Calculations on an atomically thin sheet of antimony(III) selenide (Sb<sub>2</sub>Se<sub>3</sub>) (Pnma) (1L nanosheet) with HSE06@PBE yield an electron affinity χ of 4.12 eV. In the lab, Sb2Se3 (Pnma) shows an electron affinity of 4.15 eV.
Calculations on a neutral tellurium vacancy (3-fold site) in a sheet of bismuth(III) telluride (Bi<sub>2</sub>Te<sub>3</sub>) (supercell of 35 atoms) with PBE yield an electron affinity χ of 4.38 eV.
With PBE0@PBE, we obtain for the (11-20) face of ordered Mg<sub>0.5</sub>Zn<sub>0.5</sub>Te (P3m1) (film 11.2 angstroms in thickness) an electron affinity χ of 2.95 eV.
With PBE, we obtain for the (100) face of rutile-type magnesium dihydride (film 11.3 angstroms in thickness) an electron affinity χ of 2.79 eV.
With r2SCAN, we obtain for the (001) face of scheelite-type NaO<sub>4</sub>I (I4<sub>1</sub>/a) (film 11.4 angstroms in thickness) an electron affinity χ of 5.86 eV.
Calculations on an atomically thin sheet of BiSbI<sub>6</sub> with r2SCAN yield an electron affinity χ of 3.91 eV.
With LDA, we obtain for an atomically thin sheet of stibnite antimony(III) sulfide (Pnma) (thickness of 3 layers) an electron affinity χ of 4.42 eV.
With RPBE, we obtain for the (100) face of PbFCl-type BaFI (film 6.9 angstroms in thickness) an electron affinity χ of 1.59 eV.
Calculations on the (010) face of ordered Sc<sub>0.75</sub>Al<sub>0.25</sub>N (C2/m) (film 4.6 angstroms in thickness) with PBEsol yield an electron affinity χ of 3.28 eV.
Calculations on the (001) face of indium monochloride (InCl) (Cmcm) (film 20.3 angstroms in thickness) with PBEsol yield an electron affinity χ of 3.44 eV.
With PBEsol, we obtain for the (001) face of disodium sulfide (Na<sub>2</sub>S) (Pnma) (film 8.3 angstroms in thickness) an electron affinity χ of 1.90 eV.
Calculations on the (110) face of gallium(III) antimonide (GaSb) (film 13.0 angstroms in thickness) with PBE yield an electron affinity χ of 3.82 eV. In experiments on it, the electron affinity is 4.06 eV (single crystal, (110) face, photoelectric threshold minus gap).